Calculated properties

compound	symmetry	system	theory	remark	result	expt.
K₄LiInSn₃	Cc, #9	-	DFT-r2SCAN	-	calculated Eg 0.8 eV	-
RbTiCdAs₂	Cmme, #67	treated as non-magnetic	DFT-r2SCAN	-	density 4.78 g/cm^3; atomization energy per atom 3.10 eV/atom; density of states at the Fermi level 0.684 per eV per atom	-
NbCoGe	P4/nmm	-	DFT-PBEsol	-	density 8.93 g/cm^3; energy above the convex hull of competing phases 77 meV/atom; density of states at the Fermi level 0.43 per eV per atom	-
ZnS	Pa3̄, #205	-	DFT-r2SCAN	-	calculated minimum direct energy gap 1.75 eV	ZnS (sphalerite, F-43m): band gap 3.6 eV
Zn₃Ge₂Sb₄	P4̄3m, #215	-	r2SCAN+D4	-	magnetization M 0.0 μB/atom	-
Sc₆Mn₃Ni₆Ir₂Ga	P3̄m1, #164	-	DFT-r2SCAN	-	E_f -0.6 eV/atom	-
NbO₂F	R3m, #160	-	DD-RSH-CAM with spin-orbit coupling	-	calculated DD-RSH-CAM direct–fundamental gap difference Eg,dir − Eg 0.00 eV	-
LiGaI₄(111) slab	P2₁/c, #14	-	r2SCAN+rVV10	-	surface formation energy 0.2 J/m²	-
NiCoIr₂O₆	R3, #146	-	r2SCAN+U	-	density 9.54 g/cm^3; energy above the convex hull of competing phases 133 meV/atom; density of states at the Fermi level 0.28 per eV per atom	-
PbMgCd₄O₂(OH)₆F₄	Pm, #6	-	derived from G0W0 from HSE06	-	G₀W₀ quasiparticle gap opening relative to HSE06 1.33 eV	-
Heusler TiMnCo2	Fm-3m	-	DFT-r2SCAN	-	shear elastic modulus 97 GPa; E 243 GPa	-
BaScF	C2/c, #15	-	DFT-r2SCAN	the magnetic order is undecided	maximum local magnetic moment 0.61 μ_B; net magnetization 0.11 T; unsigned degree of spin polarisation at EF 9 %; magnetic energy difference ΔE = E_other − EFM (lowest-energy other order) 0.0 meV per magnetic atom	-
Cs3Ba2Mg3I13	P63/m	-	diffusion Monte Carlo on cohesion (with LDA's fixed nodes)	-	DMC cohesive energy 3.04 eV/atom	-
Cs₅Pt₄In	I4̄, #82	-	DFT-r2SCAN	-	density 6.67 g/cm^3; energy above the convex hull of competing phases 260 meV/atom; atomization energy per atom 2.85 eV/atom	-
Lu₃CdN	Pm3̄m, #221	-	DFT-r2SCAN	-	magnetization M 0.0 μB/atom	-
CrTi3Se6S2	P-3m1	-	r2SCAN+rVV10	-	bulk modulus K 42 GPa	-
Ba₂OsC₂	Cmcm, #63	-	DFT-r2SCAN	-	density 6.82 g/cm^3; energy above the convex hull of competing phases 189 meV/atom; atomization energy per atom 5.39 eV/atom; density of states at the Fermi level 0.40 per eV per atom	-
Ti4V4N7	I4/mmm	-	DFT-r2SCAN	-	bulk modulus K 242 GPa	-
MnCr₂VTe₆	I4₁/amd, #141	-	r2SCAN with spin-orbit coupling in second variation	-	orbital moment mL of the most magnetic atom calculated with r²SCAN 0.034 μ_B	-
Sc₂IrO₅	R3̄m, #166	-	DFT-r2SCAN	-	cell volume per atom 14 Å³ per atom	-
B1 CdO	-	-	DFT-r2SCAN	-	magnetization M 0.0 μB/atom	-
AlHfVO₆	Pna2₁, #33	-	DFT-r2SCAN	-	density 6.65 g/cm^3; energy above the convex hull of competing phases 28 meV/atom; atomization energy per atom 6.66 eV/atom	-
FeCuC	C2/m, #12	-	DFT-r2SCAN	-	density 6.66 g/cm^3; energy above the convex hull of competing phases 57 meV/atom; atomization energy per atom 5.33 eV/atom; density of states at the Fermi level 0.30 per eV per atom	-
SrAgAuGe	Imm2, #44	-	DFT-r2SCAN	-	E_f -0.5 eV/atom	-
Hf₂NbFe	P3̄m1, #164	-	DFT-r2SCAN	-	cell volume per atom 18 Å³ per atom	-
Y₂FeRuC₂	P4₂/mcm, #132	-	DFT-PBEsol	-	maximum local magnetic moment 0.96 μ_B; net magnetization 0.00 T; unsigned degree of spin polarisation at EF 0.00 %; magnetic energy difference ΔE = E_other − EFM (lowest-energy other order) -6 meV per magnetic atom	-
CaCuSn	P6₃/mmc, #194	-	DFT-r2SCAN	-	cell volume per atom 23 Å³ per atom	-
Cr3CAs	Cmcm	-	DFT-r2SCAN	-	density 6.41 g/cm^3; energy above the convex hull of competing phases 57 meV/atom; atomization energy per atom 4.30 eV/atom; density of states at the Fermi level 0.31 per eV per atom	-
ZrRu2O7	P21/c	-	r2SCAN+rVV10	-	density 5.95 g/cm^3; energy above the convex hull of competing phases 85 meV/atom; atomization energy per atom 5.74 eV/atom	-
MnHfO₃(112̄0) slab	R3c, #161	-	r2SCAN+U	-	surface formation energy 1.6 J/m²	-
Sc₂Zr₂O₇(031) slab	Amm2, #38	-	DFT-r2SCAN	-	surface formation energy 1.1 J/m²	-
La₂FeVO₆	C2/m, #12	start: HSE06	DFT (HSE06)	-	bandgap of the HSE06 calculation used as input to G0W0 1.17 eV	-